First-principles data

Within DFT-r2SCAN, the (100) surface of LaCuOS [#129] (7.9 Å thin film) is found to have a surface formation energy of 0.84 J/m².
Within r2SCAN+rVV10, the (110) surface of rock-salt PbTe [#225] (18.2 Å thin film) (remark: doubtful: it includes the strain energy of another functional's geometry) is found to have a surface formation energy of 0.47 J/m².
A thin film exposing the (100) face of MgSn (approximately 11 Å thick, indexed in the ordered unit cell, with Ca on the outermost Mg sites) was studied in DFT (LDA), where its mean nearest-neighbour (NN) spacing equals 2.922 Å, its vertical distance between the top and bottom atoms equals 9.161 Å and its substituent–host nearest-neighbor distance in the film equals 3.071 Å.
Within DFT-PBEsol, the (100) surface of YAlO3 [Pnma] (10.7 Å film) is found to have a surface formation energy of 1.60 J/m².